With r2SCAN+rVV10, we obtain for a tetragonal In(001)/rhombohedral BaSnF6(10-10) junction (remark: this method failed a lab check: work of separation) a work of separation of 0.25 J/m².

Calculations on Sn(100) on InTaO4(010) (wolframite structure) with r2SCAN+rVV10 (remark: this method failed a lab check: a work of adhesion's change between two substrates) yield a work of separation of 0.72 J/m² and a work of adhesion (at most twice the metal's surface energy) of 0.72 J/m².

With r2SCAN+rVV10, we obtain for a rhombohedral SrSn2As2(0001)/orthorhombic PtSi(101) junction a work of separation of 1.39 J/m², a shortest distance across of 2.64 Å and a contact potential of -1.41 eV.

Calculations on Pm-3m Pd3Sn(100) on Cmcm LaRh(010) with r2SCAN+rVV10 yield a work of separation of 3.15 J/m², a shortest distance across of 2.93 Å and a contact potential of 2.11 eV.

With r2SCAN+rVV10, we obtain for Pnnm InS(010) on Cmcm TlI(010) a work of separation of 0.31 J/m², a shortest distance across of 2.93 Å and an interface dipole of 1.25 eV.

With r2SCAN+rVV10, we obtain for a tetragonal In(101)/orthorhombic AgCu2PS4(010) junction (remark: this method failed a lab check: work of separation) a work of separation of 0.45 J/m².

With r2SCAN+rVV10, we obtain for a hexagonal Ti2GaC(0001)/tetragonal Ga2AsP(100) [zincblende (110)] junction (remark: this method failed a lab check: work of separation) a work of separation of 3.34 J/m².

Calculations on an orthorhombic CuSbS2(100)/rhombohedral RbDyO2(10-14) junction with r2SCAN+rVV10 yield a work of separation of 0.61 J/m², a shortest distance across of 1.99 Å and an interface dipole of 1.98 eV.

With r2SCAN+rVV10, we obtain for CuAu(101) in contact with NaCl(001) (remark: this method failed a lab check: a work of adhesion's change between two substrates) a work of separation of 0.40 J/m², a work of adhesion (at most twice the metal's surface energy) of 0.40 J/m² and a contact angle of 136 degrees.

With r2SCAN+rVV10, we obtain for Ag(001) in contact with AlF3(10−10) (remark: this method failed a lab check: a work of adhesion's change between two substrates) a work of separation of 0.22 J/m², a work of adhesion (at most twice the metal's surface energy) of 0.22 J/m² and a contact angle of 146 degrees.

With r2SCAN+rVV10, we obtain for a cubic GaP(110)/cubic BP(110) junction a work of separation of 1.83 J/m², a shortest distance across of 1.94 Å and an interface dipole of -0.71 eV.

Calculations on a cubic Cr3Si(100)/tetragonal BiOI(001) junction with r2SCAN+rVV10 (remark: this method failed a lab check: work of separation) yield a work of separation of 0.59 J/m².

Calculations on a rhombohedral ZrCl2(0001)/orthorhombic CdP2(110) junction with r2SCAN+rVV10 yield a work of separation of 0.26 J/m², a shortest distance across of 3.14 Å and an interface dipole of -0.28 eV.

With r2SCAN+rVV10, we obtain for a cubic PtP2(100)/cubic Ge(100) junction a work of separation of 1.85 J/m², a shortest distance across of 2.51 Å and an interface dipole of 0.98 eV.

With r2SCAN+rVV10, we obtain for C2/m TaSb2(20-1) on Ia-3 Dy2O3(110) (remark: this method failed a lab check: work of separation) a work of separation of 0.73 J/m².

Calculations on a tetragonal VNi3(001)/orthorhombic SiS2(010) junction with r2SCAN+rVV10 (remark: this method failed a lab check: work of separation) yield a work of separation of 2.21 J/m².